{"formula": "orthorhombic RhCo2(010) surface", "sg": "#71", "case": "3.6 Å film", "xc": "LDA", "magnetic moment [Bohr magnetons per atom]": 1.49}